First-principles data

Within r2SCAN, Ta2O5 (space group Pmmn) (-3% biaxial strain parallel to (001), zero out-of-plane strain) is found to have an energy relative to the unstrained cell of 45.77 meV/atom and a mean in-plane stress, positive in tension of -18.34 GPa.